Crystal & Space group & System & Method & Remark & Calculated band gap [eV] & experiment \\
\hline
cubic diamond (carbon) & - & ε$_{biax}$ = +2.4% in the (001) plane & GW (G0W0@PBE) & - & 4.62 & unstrained C (diamond, Fd-3m): band gap 5.48 eV (298 K) \\
orthorhombic Al$_{2}$MoB$_{2}$ & Imm2 & - & GGA-PBE & doubtful: so small a gap may close between the k-points & 0.02 & - \\
trigonal AlSc$_{5}$N$_{6}$ & P3m1 & keeping the In$_{5}$AlN$_{6}$ lattice & HSE06 & - & 4.09 & - \\
B2 caesium bromide & - & - & GW (G0W0@PBE) & - & 6.67 & band gap 7.18 eV \\
rhombohedral NbTaLi$_{2}$O$_{6}$ & R3 & - & HSE06@PBE & - & 6.05 & - \\
monoclinic InScN$_{2}$ & C2/m & - & HSE06 & - & 2.60 & - \\
AlGaN2 & P-6m2 & - & GW (G0W0@PBE) & - & 2.78 & - \\
orthorhombic Sn$_{2}$CO$_{6}$ & C222 & - & HSE06@PBE & - & 3.39 & - \\
hexagonal BiInBa & P6$_{3}$/mmc & - & WC & - & 0.00 & - \\
hexagonal AlHf$_{4}$N$_{3}$ & P6$_{3}$/mmc & ε$_{biax}$ = +1.5% in the (0001) plane & r²SCAN & - & 0.00 & - \\
YSc4InN6 & Cm & - & HSE03 & - & 1.26 & - \\
CrNbCSi & R3m & +2% biaxial strain in the (0001) plane & GGA-PBEsol & - & 0.00 & - \\
Si5GeN8 & Pm & - & HSE06 & - & 5.46 & - \\
orthorhombic TaBiO$_{2}$Se$_{2}$ & Cmmm & - & GGA-PBE & - & 0.00 & - \\
rhombohedral ScBN$_{2}$ & R3m & - & vdW-DF-C09 & - & 2.50 & - \\
InB3Al2N6 & P3m1 & - & HSE06 & - & 1.80 & - \\